DFT results

We ran PBEsol+SOC on BeMg2Se2Te (P3m1) and found that its hole mass (harmonic mean over directions) is 0.360 m_e.
When tetragonal AuGa2MnRh2Ti2 (P-4m2) is calculated with mBEEF, the calculated band gap is 0.00 eV.
We ran HSE on monoclinic Ge3HgPb2Te6 (C2/m) (remark: doubtful: it includes the strain energy of another functional's geometry) and found that its energy of formation is -0.15 eV per atom.
We ran GGA-PBEsol on monoclinic Cr2O5Sr (P21/m) and found that its volume is 12.6 Å³ per atom.
We ran AM05 on cubic MnRh2S4 (Fd-3m) and found that its mean electron mass is 0.37 electron masses.
We ran LDA on ZnIn2SnAs4 (I-42m) and found that its volume is 25.7 Å³ per atom.
We ran SOGGA on tetragonal CuFeIr6 (P4/mmm) and found that its net moment is 0.26 μB per atom.
We ran LDA on orthorhombic CaLa2Mg3Pt4 (C222) and found that its energy of formation is -0.83 eV per atom.
We ran HSEsol on monoclinic C4Ta7Zr (Pm) and found that its volume is 13.8 Å³ per atom.
We ran r²SCAN on rhombohedral AsBiLu4Sb2 (R-3m) (R-3m ordering, 40% unlike pairs) and found that its volume is 27.0 Å³ per atom.
We ran optB86b-vdW on tetragonal MoNb7 (P4/mmm) (-0.75% biaxial strain parallel to (110)) and found that its density of states within about 0.2 eV of the Fermi level is 1.292 states/eV per atom.
When Pd2Ni3In2 (C2/m) (+1.5% shear strain between [100] and [010]) is calculated with GGA-PBEsol, the density of states within about 0.2 eV of the Fermi level is 0.708 states/eV per atom, the energy relative to the unstrained cell is 0.664 meV/atom and the shear stress is 1.017 GPa.